DFT results

(110)-oriented ULi₄O₅ surface in I4/m, film thickness 18.9 Å; HSE; electron affinity: 2.37 eV
CoRhF6 in R-3, (11-20) surface, 9.9 Å film; HISS (remark: doubtful: this k-mesh is coarse for a metal); electron affinity: 7.57 eV
(010)-oriented Bi₃SbSe₆ surface in P2₁/m, film thickness 6.1 Å; HSE (remark: doubtful: the cells may differ in a second way, such as a distortion that only some of them made, so their differences needn't come from the stated change); electron affinity: 3.90 eV
In₆TeS₂Se₃ in Cm, atomically thin sheet, 1 monolayer; rVV10 (remark: doubtful); electron affinity: 4.65 eV
beryllium nitride, slab cut parallel to the (101̄0) plane, around 7 Å in thickness; r²SCAN; electron affinity: 1.91 eV
(110)-oriented SnPo surface in F4̄3m, film thickness 12.7 Å; r²SCAN; electron affinity: 4.36 eV
Cs3H2F in I4/mmm, (100) surface, 8.7 Å film; r²SCAN; electron affinity: 0.48 eV
(001)-oriented Nb₂MgS₄ surface in Pnnm, film thickness 5.0 Å; HSE (remark: doubtful); electron affinity: 4.38 eV
(100)-oriented CdZn₂Te₃ surface in Cmc2₁, film thickness 6.6 Å; GGA-PBEsol; electron affinity: 3.51 eV
(010)-oriented AcHO₂ surface in P2₁/m, film thickness 12.2 Å; r²SCAN; electron affinity: 0.92 eV
(100)-oriented Pb₂MgSSe₂ surface in Imm2, film thickness 8.1 Å; r²SCAN; electron affinity: 3.11 eV
(100)-oriented Zn₄CdO₅ surface in I4̄, film thickness 14.7 Å; r²SCAN; electron affinity: 5.05 eV